Calculations on Al2TeSe2 (I41md) with AFQMC on the volume (with the RPA's size correction) yield an AFQMC bulk modulus of 27.2 GPa, an AFQMC atomic volume of 28.19 Å³ per atom and an auxiliary-field quantum Monte Carlo correction to the volume of -2.6 %.

Calculations on Zr5Pb3O (P63/mcm) with PBEsol yield a compression modulus of 123 GPa.